First-principles data

Tc4CoAl2Ge (P4/mmm)
functional: r2SCAN
E_f: -0.35 eV atom⁻¹

orthorhombic CsAgTe (No. 64)
functional: r²SCAN+rVV10
E_f: -0.73 eV atom⁻¹

triclinic Hg3O (No. 2)
functional: r²SCAN+rVV10
E_f: -0.18 eV atom⁻¹

hexagonal ScBeC (No. 194)
functional: PBE
E_f: -0.46 eV atom⁻¹